DFT results

crystal & system & theory & remark & result \\
\hline
aqueous cleavage of the Si-P bond of SiH2(OH)-PH2 (a cluster model of phosphorus-doped silicon) by water (helped by H3PO4) & 3 further explicit waters, etchant at 1 mol/L, associative path & r²SCAN-D4/SMD//B3LYP-D4 & this method missed its lab check; the change with temperature is unreliable & log10 of the Eyring rate constant per bond (s⁻¹) at 80 °C and 1 M etchant 1.6; log10 of the Eyring rate constant per bond (s⁻¹) at 160 °C and 1 M etchant 2.1 \\
bimolecular gas-phase insertion step SiF2 + RhCl3 → Rh(SiClF2)Cl2 & - & PW6B95-D3(BJ)//ωB97X-D3(BJ) & the same calculation in ωB97M-V missed its lab check on transition metals' reaction enthalpies; a ground state's spin is unsure & ΔH$_{rxn}$ at 298 K -309.4 kJ/mol \\